{"compound": "Zn4O3S", "space_group": "#121", "system": "(102) surface plane, terminated by Zn over Zn2O3S, from the bulk band edges", "method": "HSE06", "VBM depth below vacuum [eV]": 6.90}
{"compound": "Cd2HgMgS4", "space_group": "#121", "system": "Al-on-Mg substitution, growth conditions most conducive to defect formation", "method": "r2SCAN+rVV10 with HSE06 band edges", "formation energy with the Fermi level at midgap [eV]": -0.45}